First-principles data

At the HSE06 level, Li3SbS4 (Pmn21) shows a calculated lowest direct bandgap of 3.43 eV.

According to HSE06, RuGa₂ (Fddd, No. 70) has a calculated lowest direct bandgap of 1.52 eV.

According to HSE06, CuMg₂InSe₄ (Cm, No. 8) has a calculated lowest direct bandgap of 1.00 eV.

At the HSE06 level, BaO₃ (Aea2, No. 41) shows a calculated lowest direct bandgap of 4.49 eV.

According to HSE06, AuScS₂ (R-3m, No. 166) has a calculated lowest direct bandgap of 3.10 eV.

According to r²SCAN, CuZn₂AlTe₄ (I-4, No. 82) has a calculated lowest direct bandgap of 1.52 eV.

At the HSE06+D3 level, Sb2Se3 (Pnma) shows a calculated lowest direct bandgap of 1.36 eV, a calculated SOC-corrected band gap of 1.23 eV, a density ρ of 6.22 g/cm3 and an energy relative to the most stable decomposition products of -53 meV per atom. When it is measured, the smallest direct gap is 1.17 eV (orthorhombic, 298 K), the band gap is 1.15 eV and the density is 5.81 g/cm³ (orthorhombic, 298 K).

According to r²SCAN, MgInGaO₄ (R3m, No. 160) has a calculated lowest direct bandgap of 2.89 eV.

According to HSE06, Cu₂ZnSnSeS₃ (Cm, No. 8) has a calculated lowest direct bandgap of 1.00 eV.

According to HSE06, SrCa₃O₄ (Pm-3m, No. 221) has a calculated lowest direct bandgap of 5.02 eV and a calculated SOC-corrected band gap of 4.98 eV.

According to HSE06, švenekite (CaH₄As₂O₈) has a calculated lowest direct bandgap of 6.17 eV.

At the HSE06 level, Cd₂SeS (P3m1, No. 156) shows a calculated lowest direct bandgap of 1.70 eV.

According to HSE06, orthorhombic ZnSnN₂ (Pna2₁, No. 33) has a calculated lowest direct bandgap of 1.41 eV, a density ρ of 6.55 g/cm3 and an energy relative to the most stable decomposition products of 26 meV per atom.

According to HSE06, AgCd₂BS₄ (Pmn2₁, No. 31) has a calculated lowest direct bandgap of 2.65 eV and a calculated SOC-corrected band gap of 2.64 eV.

At the HSE06 level, Mg₂In₂Te₅ (P-3m1, No. 164) shows a calculated lowest direct bandgap of 1.15 eV.

According to HSE06, Cs2CdSnTe4 (I-42m) has a calculated lowest direct bandgap of 2.10 eV.